DFT results

Crystal & Symmetry & Case & Method & Remark & Result \\
\hline
Cs3P2 & C2/c & (11-1) surface & r2SCAN+rVV10 & on (11−1), O next to Cs, H to Cs and P & energy barrier for H$_2$O dissociation from the molecularly adsorbed state with the chosen functional 0.31 eV; energy of the H$_2$O splitting transition state in the functional used for this attempt -0.64 eV; final-state energy E$_{FS}$ for H$_2$O dissociation onto adjacent sites, with this calculation's XC functional -1.24 eV \\
CeHfO$_4$ & No. 15 & (010) surface plane & r2SCAN & on (010), O next to Ce, H to Hf and O & energy barrier for H$_2$O dissociation from the molecularly adsorbed state with the chosen functional 0.39 eV; energy of the H$_2$O splitting transition state in the functional used for this attempt -0.60 eV \\